Computed values

YScSi [No. 139]
functional: HSE
remark: doubtful: it includes the strain energy of another functional's geometry
formation enthalpy: -0.76 eV/atom

Si4GeSn3 [No. 8]
functional: PBEsol+SOC
remark: doubtful: it includes the strain energy of another functional's geometry
formation enthalpy: 0.14 eV/atom

Sr2PdPtSn6 [No. 38]
functional: BEEF-vdW
remark: doubtful: it includes the strain energy of another functional's geometry
formation enthalpy: -0.53 eV/atom

In2Te3 [No. 109]
functional: r²SCAN
formation enthalpy: -0.44 eV/atom
experiment: In2Te3 (F-43m): formation enthalpy = -191.7 kJ/mol

CsLiSnBr6 [P312]
functional: GGA-PBEsol
formation enthalpy: -1.27 eV/atom

K2LiScI5Br [Cm]
functional: r²SCAN
formation enthalpy: -1.72 eV/atom

paramelaconite (Cu4O3)
functional: MACE-MPA-0 (machine-learned potential)
formation enthalpy: -0.61 eV/atom

Y4Si3Ge [No. 8]
functional: rev-vdW-DF2
remark: doubtful: it includes the strain energy of another functional's geometry
formation enthalpy: -0.90 eV/atom

La3P2S [No. 71]
functional: AM05
formation enthalpy: -1.80 eV/atom

Cu2OSe [No. 9]
functional: r2SCAN+rVV10
remark: doubtful: it includes the strain energy of another functional's geometry
formation enthalpy: -0.34 eV/atom

B7NP6 [I-4m2]
functional: PET-OMAD-S (machine-learned potential)
formation enthalpy: -0.38 eV/atom

Nb2CuC [No. 194]
functional: GGA-PBEsol
formation enthalpy: -0.25 eV/atom

Ba4RhAsCl2 [No. 10]
functional: GGA-PBEsol
formation enthalpy: -1.40 eV/atom

Al2HfO5 [C2/c]
functional: GGA-PBEsol
formation enthalpy: -3.16 eV/atom

SrAg5 [No. 216]
functional: PET-OMat-S (machine-learned potential)
formation enthalpy: -0.16 eV/atom

Y6Co4NiPd [No. 139]
functional: r²SCAN
formation enthalpy: -0.30 eV/atom